Calculated properties

Calculations on the (11-20) surface of Mg2CdZnO4 [R3m] (7.8 Å film) with GGA-PBE yield a calculated VBM–CBM gap of 1.31 eV.

With GGA-PBEsol, we obtain for a neutral cobalt antisite on the iron site (CoFe) in CoFeB2 [Pmn21] (32-atom host supercell) a mean outward relaxation of the nearest neighbours around the defect of -0.011 Å and a max. displacement of host atoms of 0.029 Å.

Calculations on the (100) surface of ZnSnN2 [Pca21] (11.8 Å film) with GGA-PBE yield an electron affinity (EA) of 4.95 eV.

With SevenNet-l3i5 (machine-learned potential), we obtain for a neutral H interstitial in Hf3TiN4 [Pm-3m] (32-atom cell, from the pure elements) an E_f of 1.35 eV.

Calculations on a 2D sheet of HgSO4 with GGA-PBE yield an ionisation energy of 7.43 eV.

Calculations on Zn3Cd2S4Te [R3m] with GGA-PBE yield a lattice parameter along the a axis of 4.056 Å, a lattice constant c of 50.95 Å, a density of 4.646 g cm⁻³, a mean NN distance of 2.448 Å and a shortest interatomic distance d_min of 2.350 Å.

Calculations on a (010)-oriented surface of AlIn2PAs2 [Cm] (film 4.1 angstroms in thickness) with PET-MAD-S 1.6 (machine-learned potential) yield a surface energy per unit area of 0.58 J/m^2.

With PET-MAD-S 1.6 (machine-learned potential), we obtain for Ge3Sn2Si3 [Cm] an arithmetic mean of the Voigt and Reuss shear moduli of 30.75 GPa, a Hill-averaged Young's modulus of 78.82 GPa, a highest Γ-point phonon frequency of the simulation cell of 450.8 1/cm and an enthalpy of mixing ΔH_mix from the Cm end members Ge3Si5 and Ge3Sn5 of 47.32 meV atom⁻¹.

With DFT-LDA, we obtain for a sheet of r-BN [R3m] (2 layers) (remark: doubtful) an electron affinity (EA) of 1.67 eV. As measured, BN (cubic, F-43m) has an electron affinity of -0.3 eV.

Calculations on an aluminum-on-gallium substitution (AlGa) (next to 1 N) in Ga2NP [P3m1] (sublattice concentration 1/18) with GGA-PBEsol (remark: doubtful) yield an electronic DOS in a window of about ±0.4 eV centered on the Fermi energy of 0.071 states/eV per atom.

Calculations on the (100) surface of Sc5AlN6 [C2/m] (13.4 Å film) with GGA-PBEsol (remark: doubtful: it includes the strain energy of another functional's geometry) yield a surface energy per unit area of 1.25 J/m^2.

With optB88-vdW, we obtain for a tantalum-on-tin substitution (TaSn) in SnSi2Ge3 [Cm] (sublattice concentration 1/5) a calculated HOMO-LUMO gap of 0.058 eV.